Simulation summary

Crystal  Space group  Functional  Remark  Result
Ba4SnSbO  Cmcm, no. 63  r2SCAN+rVV10  -  elastic constant C44 11.5 GPa; elastic constant C55 21.6 GPa; elastic constant C66 14.7 GPa
SrFeSn(PO4)3  R-3  r2SCAN+U  -  elastic constant C15 5.0 GPa
La2YIn3Te6  C2/m, no. 12  r2SCAN+rVV10  -  elastic constant C46 12.4 GPa
BaTi4S8  R-3m, no. 166  r2SCAN  -  elastic constant C11 114 GPa; elastic constant C12 19.3 GPa; elastic constant C13 16.8 GPa; elastic constant C33 61.6 GPa; elastic constant C44 15.1 GPa; elastic constant C14 -6.3 GPa
TbAsSe  Pnma, no. 62  r2SCAN  -  elastic constant C11 142 GPa; elastic constant C12 41.3 GPa; elastic constant C13 43.2 GPa; elastic constant C22 162 GPa; elastic constant C23 52.8 GPa; elastic constant C33 148 GPa
Ca2In3Sn  Pmm2, no. 25  r2SCAN  -  elastic constant C44 4.6 GPa; elastic constant C55 32.7 GPa; elastic constant C66 32.4 GPa
samarium dititanate  Fd-3m, no. 227  r2SCAN  -  elastic constant C11 346 GPa; elastic constant C12 131 GPa; elastic constant C44 107 GPa
La6Al2C  Fm-3m, no. 225  r2SCAN  -  elastic constant C11 76.7 GPa; elastic constant C12 21.5 GPa; elastic constant C44 28.1 GPa
Sr2RhAuIn4  Amm2, no. 38  r2SCAN  -  elastic constant C44 24.0 GPa; elastic constant C55 23.9 GPa; elastic constant C66 49.6 GPa
Y2Ta2GeSi  P4mm, no. 99  r2SCAN  -  elastic constant C11 173 GPa; elastic constant C12 129 GPa; elastic constant C13 57.0 GPa; elastic constant C33 189 GPa; elastic constant C44 72.5 GPa; elastic constant C66 120 GPa
GaHf2Te4  C2/m, no. 12  r2SCAN+rVV10  -  elastic constant C46 -4.7 GPa
AuBS2  C2/c, no. 15  r2SCAN+rVV10  -  elastic constant C46 -3.4 GPa
Ba2Se3S  P1  r2SCAN+rVV10  -  elastic constant C44 8.0 GPa; elastic constant C55 21.5 GPa; elastic constant C66 11.8 GPa; elastic constant C14 -2.4 GPa; elastic constant C15 -0.2 GPa; elastic constant C16 -0.3 GPa
Pd5PtZn6  Immm, no. 71  r2SCAN  elastically unstable  elastic constant C11 270 GPa; elastic constant C12 136 GPa; elastic constant C13 83.0 GPa; elastic constant C22 244 GPa; elastic constant C23 136 GPa; elastic constant C33 267 GPa
Sn3Se2S2  C2/m, no. 12  r2SCAN+rVV10  -  elastic constant C44 1.5 GPa; elastic constant C55 6.0 GPa; elastic constant C66 21.8 GPa; elastic constant C15 0.2 GPa; elastic constant C25 0.0 GPa; elastic constant C35 -0.7 GPa
K2Na2Sm4Nb2O13  C2/c, no. 15  r2SCAN  -  elastic constant C44 44.6 GPa; elastic constant C55 48.1 GPa; elastic constant C66 37.4 GPa; elastic constant C15 -11.1 GPa; elastic constant C25 3.6 GPa; elastic constant C35 -23.9 GPa
chi-Fe5C2  -  r2SCAN  elastically unstable  elastic constant C11 388 GPa; elastic constant C12 160 GPa; elastic constant C13 157 GPa; elastic constant C22 305 GPa; elastic constant C23 164 GPa; elastic constant C33 379 GPa
Y2RuSi2  C2/m, no. 12  r2SCAN  -  elastic constant C11 167 GPa; elastic constant C12 75.8 GPa; elastic constant C13 52.1 GPa; elastic constant C22 193 GPa; elastic constant C23 73.4 GPa; elastic constant C33 218 GPa
Y5As4P  I4/m  r2SCAN  -  elastic constant C16 17.1 GPa
Mg5FeRh6  Immm, no. 71  r2SCAN  -  elastic constant C44 85.6 GPa; elastic constant C55 55.2 GPa; elastic constant C66 85.6 GPa
C14H12CdN8S2  P-1  r2SCAN+rVV10  -  elastic constant C24 5.9 GPa; elastic constant C25 0.9 GPa; elastic constant C26 -3.8 GPa; elastic constant C34 3.2 GPa; elastic constant C35 4.8 GPa; elastic constant C36 1.0 GPa
Sr6Bi2Ga12O27  R3, no. 146  r2SCAN  -  elastic constant C15 0.1 GPa
Ga2Nb3S6  R32, no. 155  r2SCAN+rVV10  -  elastic constant C11 160 GPa; elastic constant C12 41.1 GPa; elastic constant C13 6.8 GPa; elastic constant C33 30.4 GPa; elastic constant C44 12.8 GPa; elastic constant C14 -0.1 GPa
maricite sodium iron phosphate  -  r2SCAN+U  -  elastic constant C44 28.5 GPa; elastic constant C55 58.8 GPa; elastic constant C66 48.8 GPa
Zr6PtO  P-1, no. 2  r2SCAN  -  elastic constant C11 206 GPa; elastic constant C12 64.3 GPa; elastic constant C13 72.6 GPa; elastic constant C22 197 GPa; elastic constant C23 76.4 GPa; elastic constant C33 209 GPa
CaCo(PO4)2  C2/m  r2SCAN+U  -  elastic constant C11 85.3 GPa; elastic constant C12 34.4 GPa; elastic constant C13 31.9 GPa; elastic constant C22 193 GPa; elastic constant C23 58.6 GPa; elastic constant C33 114 GPa
infinite-layer CaCuO2  -  r2SCAN  -  elastic constant C11 333 GPa; elastic constant C12 165 GPa; elastic constant C13 34.1 GPa; elastic constant C33 200 GPa; elastic constant C44 40.3 GPa; elastic constant C66 139 GPa
Hf2Co2Cu  Immm, no. 71  r2SCAN  -  elastic constant C11 224 GPa; elastic constant C12 130 GPa; elastic constant C13 125 GPa; elastic constant C22 246 GPa; elastic constant C23 111 GPa; elastic constant C33 258 GPa
LaAgGeTe3  P21/m, no. 11  r2SCAN+rVV10  -  elastic constant C11 52.5 GPa; elastic constant C12 31.5 GPa; elastic constant C13 23.9 GPa; elastic constant C22 89.8 GPa; elastic constant C23 23.4 GPa; elastic constant C33 81.9 GPa
Mg6RhAu5  Cmmm, no. 65  r2SCAN  -  elastic constant C11 166 GPa; elastic constant C12 39.8 GPa; elastic constant C13 88.7 GPa; elastic constant C22 159 GPa; elastic constant C23 88.2 GPa; elastic constant C33 119 GPa
Sr6Pd2Cu  C2/m  r2SCAN+rVV10  -  elastic constant C44 7.9 GPa; elastic constant C55 6.5 GPa; elastic constant C66 10.2 GPa; elastic constant C15 1.9 GPa; elastic constant C25 0.1 GPa; elastic constant C35 2.2 GPa
Ni5B16  Pmma, no. 51  r2SCAN  -  elastic constant C11 468 GPa; elastic constant C12 145 GPa; elastic constant C13 148 GPa; elastic constant C22 453 GPa; elastic constant C23 163 GPa; elastic constant C33 446 GPa